First-principles data

AgTaWMo in Pm by DFT-LDA => DOS within ~0.2 eV of EF 0.793 states/eV per atom, average band velocity magnitude at EF 3.527 10⁵ m/s
W2Ru2CN in Imm2 by HSE12s+SOC => DOS within ~0.2 eV of EF 0.526 states/eV per atom
VSe4 in P4/mcc, using the NbSe4 cell parameters by SCAN => DOS within ~0.2 eV of EF 0.336 states/eV per atom
WTa2Ru5 in Fmm2 by r2SCAN meta-GGA => DOS within ~0.2 eV of EF 0.792 states/eV per atom